Calculated properties

Ba4 Cu2 Nd2 O9 [No. 118] by r2SCAN+U -> magnitude of CQ(Cu) 40.6 MHz, highest nuclear quadrupole resonance frequency of copper 20.3 MHz